DFT results

## bare monoclinic ZrO2(-111), surface Zr atom (bonded to 6 O, and to Cl of the adsorbate; 1.3 Å below the adsorbate-free surface's top heavy atom) beside reacted HCl (split into Cl (on Zr) and H (on O)), coverage 0.75 per nm²
r2SCAN on r2SCAN+rVV10 geometries results
remark: other products may be lower
ground-state Bader charge of Zr: 2.63 e
Bader charge on Zr in the core-hole state, including the charge of the hole: 2.65 e